{"compound": "C15H13Cl3N3NdO", "space_group": "P-1", "method": "r2SCAN+rVV10 shifted to the HSE06 gap", "n∞": 1.87, "optical dielectric constant": 3.51, "optical constant n at 589 nm": 1.95, "Δn (long-wavelength limit)": 0.394, "birefringence value (Δn) at λ = 589 nm": 0.489, "Abbe value": 13}
{"compound": "BaCu(CO3)F2", "space_group": "Pbcm, orthorhombic", "method": "r2SCAN shifted to the HSE06 gap", "n∞": 1.66, "optical dielectric constant": 2.77, "optical constant n at 589 nm": 1.68, "Δn (long-wavelength limit)": 0.144, "birefringence value (Δn) at λ = 589 nm": 0.163, "Abbe value": 45}
{"compound": "Ba3Cu2Al2F16", "space_group": "P21", "method": "r2SCAN shifted to the HSE06 gap", "n∞": 1.47, "optical dielectric constant": 2.16, "optical constant n at 589 nm": 1.48, "Δn (long-wavelength limit)": 0.017, "birefringence value (Δn) at λ = 589 nm": 0.018, "Abbe value": 110}
{"compound": "Cs4ZnGe2O7", "space_group": "P-1", "method": "r2SCAN shifted to the HSE06 gap", "n∞": 1.67, "optical dielectric constant": 2.80, "optical constant n at 589 nm": 1.70, "Δn (long-wavelength limit)": 0.036, "birefringence value (Δn) at λ = 589 nm": 0.039, "Abbe value": 42}
{"compound": "barium zirconium telluride (BaZrTe3)", "space_group": "Pnma, orthorhombic", "method": "r2SCAN shifted to the HSE06 gap with spin–orbit coupling", "n∞": 4.80, "optical dielectric constant": 23.0, "optical constant n at 589 nm": 3.65, "Δn (long-wavelength limit)": 2.627, "birefringence value (Δn) at λ = 589 nm": 0.667, "photon energy at which the direct absorption coefficient reaches 1 μm⁻¹ [eV]": 0.28}
{"compound": "Ag5BiTe4", "space_group": "Pmmn", "method": "r2SCAN shifted to the HSE06 gap with spin–orbit coupling", "n∞": 4.37, "optical dielectric constant": 19.1, "optical constant n at 589 nm": 4.22, "Δn (long-wavelength limit)": 1.359, "birefringence value (Δn) at λ = 589 nm": 0.906, "photon energy at which the direct absorption coefficient reaches 1 μm⁻¹ [eV]": 0.69}
{"compound": "ScAuPb", "space_group": "F-43m", "method": "r2SCAN shifted to the HSE06 gap with spin–orbit coupling", "n∞": 4.89, "optical dielectric constant": 23.9, "optical constant n at 589 nm": 5.03, "photon energy at which the direct absorption coefficient reaches 1 μm⁻¹ [eV]": 0.54, "theoretical offset of the absorption onset above the band gap [eV]": 0.46, "photon energy at which the direct absorption coefficient reaches 10 μm⁻¹ [eV]": 1.12}
{"compound": "Ba2BiInSe5", "space_group": "Cmc21", "method": "r2SCAN+rVV10 shifted to the HSE06 gap", "n∞": 2.73, "optical dielectric constant": 7.45, "optical constant n at 589 nm": 3.09, "Δn (long-wavelength limit)": 0.156, "birefringence value (Δn) at λ = 589 nm": 0.210, "photon energy at which the direct absorption coefficient reaches 1 μm⁻¹ [eV]": 2.21}
{"compound": "strontium holmium sulfide (SrHo2S4)", "space_group": "Pnma, orthorhombic", "method": "r2SCAN shifted to the HSE06 gap", "n∞": 2.33, "optical dielectric constant": 5.45, "optical constant n at 589 nm": 2.45, "Δn (long-wavelength limit)": 0.052, "birefringence value (Δn) at λ = 589 nm": 0.064, "photon energy at which the direct absorption coefficient reaches 1 μm⁻¹ [eV]": 3.48}
{"compound": "cesium calcium chloride (Cs2Ca3Cl8)", "space_group": "C2/m, monoclinic", "method": "r2SCAN+rVV10 shifted to the HSE06 gap", "n∞": 1.58, "optical dielectric constant": 2.50, "optical constant n at 589 nm": 1.60, "Δn (long-wavelength limit)": 0.005, "birefringence value (Δn) at λ = 589 nm": 0.005, "Abbe value": 47}
{"compound": "Li2GeBr4", "space_group": "Fdd2, orthorhombic", "method": "r2SCAN+rVV10 shifted to the HSE06 gap", "n∞": 2.13, "optical dielectric constant": 4.53, "optical constant n at 589 nm": 2.24, "Δn (long-wavelength limit)": 0.084, "birefringence value (Δn) at λ = 589 nm": 0.113, "Abbe value": 13}
{"compound": "tetragonal TlInTe2", "space_group": "I4/mcm", "method": "r2SCAN+rVV10 shifted to the HSE06 gap", "n∞": 3.36, "optical dielectric constant": 11.3, "optical constant n at 589 nm": 4.17, "Δn (long-wavelength limit)": 0.147, "birefringence value (Δn) at λ = 589 nm": 0.393, "photon energy at which the direct absorption coefficient reaches 1 μm⁻¹ [eV]": 1.55}
{"compound": "potassium strontium chloride (K3Sr2Cl7)", "space_group": "I4/mmm, tetragonal", "method": "r2SCAN+rVV10 shifted to the HSE06 gap", "n∞": 1.55, "optical dielectric constant": 2.40, "optical constant n at 589 nm": 1.57, "Δn (long-wavelength limit)": 0.005, "birefringence value (Δn) at λ = 589 nm": 0.005, "Abbe value": 44}
{"compound": "K2NaAlBi2", "space_group": "Ibam", "method": "r2SCAN shifted to the HSE06 gap with spin–orbit coupling", "n∞": 3.15, "optical dielectric constant": 9.90, "optical constant n at 589 nm": 3.40, "Δn (long-wavelength limit)": 0.307, "birefringence value (Δn) at λ = 589 nm": 0.626, "photon energy at which the direct absorption coefficient reaches 1 μm⁻¹ [eV]": 0.85}
{"compound": "barium indium ruthenium oxide (Ba2InRuO6)", "space_group": "Fm-3m, cubic", "method": "r2SCAN shifted to the HSE06 gap", "n∞": 2.29, "optical dielectric constant": 5.25, "optical constant n at 589 nm": 2.43, "photon energy at which the direct absorption coefficient reaches 1 μm⁻¹ [eV]": 2.95, "theoretical offset of the absorption onset above the band gap [eV]": 0.38, "photon energy at which the direct absorption coefficient reaches 10 μm⁻¹ [eV]": 3.07}
{"compound": "thallium barium cerium bromide (TlBaCeBr6)", "space_group": "P-31c, trigonal", "method": "r2SCAN+U shifted to the HSE06 gap", "n∞": 1.68, "optical dielectric constant": 2.84, "optical constant n at 589 nm": 1.71, "Δn (long-wavelength limit)": 0.032, "birefringence value (Δn) at λ = 589 nm": 0.034, "Abbe value": 43}
{"compound": "La2AlVO6", "space_group": "P21/c", "method": "r2SCAN+U shifted to the HSE06 gap", "n∞": 2.08, "optical dielectric constant": 4.34, "optical constant n at 589 nm": 2.12, "Δn (long-wavelength limit)": 0.085, "birefringence value (Δn) at λ = 589 nm": 0.096, "Abbe value": 35}
{"compound": "lithium yttrium aluminum sulfide (Li3Y2AlS6)", "space_group": "C2/m, monoclinic", "method": "r2SCAN shifted to the HSE06 gap", "n∞": 2.33, "optical dielectric constant": 5.43, "optical constant n at 589 nm": 2.45, "Δn (long-wavelength limit)": 0.112, "birefringence value (Δn) at λ = 589 nm": 0.145, "Abbe value": 15}
{"compound": "NiFe5(PO4)6", "space_group": "P1, triclinic", "method": "r2SCAN+U shifted to the HSE06 gap", "n∞": 2.09, "optical dielectric constant": 4.35, "optical constant n at 589 nm": 1.56, "Δn (long-wavelength limit)": 0.326, "birefringence value (Δn) at λ = 589 nm": 0.533, "photon energy at which the direct absorption coefficient reaches 1 μm⁻¹ [eV]": 1.48}
{"compound": "magnesium selenide (MgSe)", "space_group": "I4/m, tetragonal", "method": "r2SCAN+rVV10 shifted to the HSE06 gap", "n∞": 1.96, "optical dielectric constant": 3.82, "optical constant n at 589 nm": 2.03, "Δn (long-wavelength limit)": 0.003, "birefringence value (Δn) at λ = 589 nm": 0.004, "Abbe value": 19, "measured": "MgSe (phase not stated): refractive index 2.42 (at 589 nm); MgSe (rock salt, Fm-3m): electronic permittivity 5.9"}
{"compound": "C11H11ClN2O6S", "space_group": "P-1, triclinic", "method": "r2SCAN+rVV10 shifted to the HSE06 gap", "n∞": 1.77, "optical dielectric constant": 3.14, "optical constant n at 589 nm": 1.82, "Δn (long-wavelength limit)": 0.209, "birefringence value (Δn) at λ = 589 nm": 0.240, "Abbe value": 24}
{"compound": "1T-ZrS2", "space_group": "P-3m1, trigonal", "method": "r2SCAN+rVV10 shifted to the HSE06 gap", "n∞": 2.84, "optical dielectric constant": 8.09, "optical constant n at 589 nm": 3.30, "Δn (long-wavelength limit)": 0.388, "birefringence value (Δn) at λ = 589 nm": 0.537, "photon energy at which the direct absorption coefficient reaches 1 μm⁻¹ [eV]": 2.50, "measured": "refractive index 3.14 (in the basal plane), electronic permittivity 9.23 (in the basal plane, infrared reflectivity)"}
{"compound": "Bi4NbO8Br", "space_group": "Pbcn, orthorhombic", "method": "r2SCAN shifted to the HSE06 gap", "n∞": 2.35, "optical dielectric constant": 5.52, "optical constant n at 589 nm": 2.44, "Δn (long-wavelength limit)": 0.095, "birefringence value (Δn) at λ = 589 nm": 0.104, "Abbe value": 19}
{"compound": "RhSbTe", "space_group": "Pca21, orthorhombic", "method": "r2SCAN shifted to the HSE06 gap", "n∞": 4.56, "optical dielectric constant": 20.8, "optical constant n at 589 nm": 5.72, "Δn (long-wavelength limit)": 0.022, "birefringence value (Δn) at λ = 589 nm": 0.151, "photon energy at which the direct absorption coefficient reaches 1 μm⁻¹ [eV]": 0.99}
{"compound": "rubidium silver fluoride (RbAg2F7)", "space_group": "C2/c, monoclinic", "method": "r2SCAN shifted to the HSE06 gap", "n∞": 1.73, "optical dielectric constant": 3.00, "optical constant n at 589 nm": 1.81, "Δn (long-wavelength limit)": 0.298, "birefringence value (Δn) at λ = 589 nm": 0.337, "Abbe value": 11}
{"compound": "Cs2GeCl5F", "space_group": "I4mm, tetragonal", "method": "r2SCAN+rVV10 shifted to the HSE06 gap", "n∞": 1.70, "optical dielectric constant": 2.91, "optical constant n at 589 nm": 1.73, "Δn (long-wavelength limit)": 0.025, "birefringence value (Δn) at λ = 589 nm": 0.028, "Abbe value": 39}
{"compound": "magnesium manganese oxide (MgMnO2)", "space_group": "Pmmn, orthorhombic", "method": "r2SCAN+U shifted to the HSE06 gap", "n∞": 1.89, "optical dielectric constant": 3.58, "optical constant n at 589 nm": 1.92, "Δn (long-wavelength limit)": 0.037, "birefringence value (Δn) at λ = 589 nm": 0.042, "Abbe value": 37}
{"compound": "LiInSn2Cl6", "space_group": "R3", "method": "r2SCAN+rVV10 shifted to the HSE06 gap", "n∞": 2.08, "optical dielectric constant": 4.31, "optical constant n at 589 nm": 2.19, "Δn (long-wavelength limit)": 0.011, "birefringence value (Δn) at λ = 589 nm": 0.024, "Abbe value": 12}
{"compound": "Ba2Ag2CuMgF14", "space_group": "C2/c, monoclinic", "method": "r2SCAN shifted to the HSE06 gap", "n∞": 2.96, "optical dielectric constant": 8.78, "optical constant n at 589 nm": 1.70, "Δn (long-wavelength limit)": 1.558, "birefringence value (Δn) at λ = 589 nm": 0.510, "photon energy at which the direct absorption coefficient reaches 1 μm⁻¹ [eV]": 0.68}
{"compound": "Li-Nb-Ir-Al compound LiNbIrAl", "space_group": "F-43m, cubic", "method": "r2SCAN shifted to the HSE06 gap", "n∞": 4.46, "optical dielectric constant": 19.9, "optical constant n at 589 nm": 5.64, "photon energy at which the direct absorption coefficient reaches 1 μm⁻¹ [eV]": 1.53, "theoretical offset of the absorption onset above the band gap [eV]": 0.89, "photon energy at which the direct absorption coefficient reaches 10 μm⁻¹ [eV]": 1.73}
{"compound": "MgZnPo2", "space_group": "I-42d, tetragonal", "method": "r2SCAN shifted to the HSE06 gap with spin–orbit coupling", "n∞": 3.15, "optical dielectric constant": 9.90, "optical constant n at 589 nm": 3.44, "Δn (long-wavelength limit)": 0.032, "birefringence value (Δn) at λ = 589 nm": 0.018, "photon energy at which the direct absorption coefficient reaches 1 μm⁻¹ [eV]": 0.46}
{"compound": "Rb3Y3HfS8", "space_group": "R-3m", "method": "r2SCAN+rVV10 shifted to the HSE06 gap", "n∞": 2.17, "optical dielectric constant": 4.72, "optical constant n at 589 nm": 2.29, "Δn (long-wavelength limit)": 0.123, "birefringence value (Δn) at λ = 589 nm": 0.160, "Abbe value": 13}